First-principles data

When In3Ga4Sb3As4 [R3m] (-3% biaxial strain in the (10-10) plane) is calculated with PET-MAD-S 1.6 (machine-learned potential), the energy relative to the unstrained cell is 17.63 meV/atom and the mean in-plane stress, positive in tension is -3.435 GPa. We ran PET-OMat-S (machine-learned potential) on B1 gallium nitride (+1.5% biaxial strain in the (110) plane) and found that its energy relative to the unstrained cell is 6.356 meV/atom and its mean in-plane stress, positive in tension is 6.863 GPa. We ran hybrid DFT (HSE06) on monoclinic YCoF5 [No. 15] and found that its formation energy is -3.58 eV/atom. When cubic LiScPdGe [No. 215] (-0.5% biaxial strain in the (111) plane) is calculated with DFT (r2SCAN), the energy relative to the unstrained cell is 0.406 meV/atom and the mean in-plane stress, positive in tension is -0.702 GPa.